DFT results

protonolysis reaction Ga(CH3)3 + CH3CH(CH3)OH → Ga(CH3CH(CH3)O)(CH3)2 + CH4 in the gas phase
functional: ωB97M-V//ωB97X-D3(BJ)
enthalpy change from reactants to products at 298 K: -89.5 kJ mol⁻¹
free enthalpy of reaction Δ_rG at 100 °C and 1 bar: -76.9 kJ mol⁻¹
free enthalpy of reaction Δ_rG at 200 °C and 1 bar: -73.0 kJ mol⁻¹
free enthalpy of reaction Δ_rG at 300 °C and 1 bar: -68.9 kJ mol⁻¹
free enthalpy of reaction Δ_rG at 400 °C and 1 bar: -64.7 kJ mol⁻¹

homogeneous gas-phase protolytic reaction between TaH2(CH3)Cl2 and H2 producing TaH3Cl2 and CH4
functional: ωB97M-V//ωB97X-D3(BJ)
remark: this method missed its lab check on transition metals' reaction enthalpies
enthalpy change from reactants to products at 298 K: -21.5 kJ mol⁻¹
free enthalpy of reaction Δ_rG at 100 °C and 1 bar: -28.8 kJ mol⁻¹
free enthalpy of reaction Δ_rG at 200 °C and 1 bar: -30.7 kJ mol⁻¹
free enthalpy of reaction Δ_rG at 300 °C and 1 bar: -32.4 kJ mol⁻¹
free enthalpy of reaction Δ_rG at 400 °C and 1 bar: -33.8 kJ mol⁻¹